First-principles data

* Al4NP3 (space group Pm-3m, no. 221): LDA heat of formation -0.31 eV atom⁻¹
* AgAsCu2S4 (space group Pmn21, no. 31): HSE06 calculated energy band gap 1.16 eV
* Br6CaInNaSr (space group R3, no. 146): r2SCAN average volume per atom 35.0 Å^3/atom
* Fe2CoPb (space group F-43m): PBEsol net spin moment 1.40 μB per atom